Simulation summary

non-crystalline HfO2 layer over a non-crystalline InGa3Zn2O8 underlayer, In atom (bonded to 4 O at 2.02 to 2.10 Å; 3.0 Å from the defect's centre; 5.4 Å into the amorphous InGa3Zn2O8 from the interface) at an O vacancy with added 2 H (charge +2; 5.9 Å into the amorphous InGa3Zn2O8 from the interface) in a stack / HSE06 (remark: one small model of the interface; includes a wider rearrangement of the stack; atoms move off their sites; the passivant doesn't stay bonded at the defect) / ground-state In partial charge from intrinsic atomic orbitals 1.23 e
non-crystalline HfO2 layer over a non-crystalline In2O3 underlayer, In atom (bonded to 5 O at 2.08 to 2.15 Å; 3.3 Å from the defect's centre; 1.4 Å into the amorphous In2O3 from the interface) at an O vacancy with 2 La in place of 2 Hf beside it (charge +2; 1.5 Å into the amorphous HfO2 from the interface) in a stack / HSE06 (remark: one small model of the interface; includes a wider rearrangement of the stack) / ground-state In partial charge from intrinsic atomic orbitals 1.19 e